Simulation summary

Formula & System & Theory & Remark & Result \\
\hline
amorphous In-Ga oxide (In:Ga = 1:1) & O atom (bonded to 1 In and 2 Ga at 1.83 to 2.27 Å), defect-free, quenched sample 3 & HSE06 on r2SCAN geometries & such values missed their lab check; a learned potential made the glass & ¹⁷O quadrupolar coupling constant C_Q 5.65 MHz \\
hydroxylated ZrO2(-111) in the monoclinic phase, with 4.5 bridging OH/nm² & reaction O-H* + Hf(NEtMe)4 → O-Hf(NEtMe)3* + HNEtMe (Hf(NEtMe)4 = tetrakis(ethylmethylamido)hafnium), 1.33 nm² cell, gas at 10 Pa & transition-state theory on r2SCAN+rVV10 & this method missed its lab check on sticking probabilities; includes a rearrangement of the surface; with estimated vibrations & log10 of the attempt frequency for reaction from the adsorbed state in s⁻¹ at 250 °C 14.4; log10 of the first-order rate constant for reaction of the adsorbed species, in s⁻¹, at 250 °C 11.1 \\
F/Si(111) at a coverage of one F on every top-layer Si atom & etch step (*Si)SiF3 + HCl(g) → *SiH + SiClF3(g) (HCl breaking the last Si-Si back bond; once the site has reacted with 2 F2), 1.15 nm² cell & r2SCAN+rVV10 & this method missed its lab check on barriers; a lower path may exist; an adsorbed atom starts beneath the surface; other bonds change too & E_act (adsorbed reactants → TS) 1.57 eV; transition state energy ETS referenced to the free reactants 1.45 eV; overall activation barrier including desorption (largest uphill energy difference from any state to a later one) 1.57 eV \\
H-terminated Si(001)-(2×1) except at the reaction site & reaction SiH4(g) → SiH3* + H* (dissociative adsorption) at the two atoms of one dimer (bare Ge and bare Ge), 2.36 nm² cell & r2SCAN+rVV10 & - & transition-state interatomic distance of the Si–Ge bond made in the reaction 2.80 angstrom; transition-state interatomic distance of the H–Ge bond made in the reaction 1.67 angstrom; transition-state interatomic distance of the Si–H bond broken in the reaction 1.75 angstrom; lower-bound estimate of the transition structure's imaginary frequency 236 cm⁻¹ \\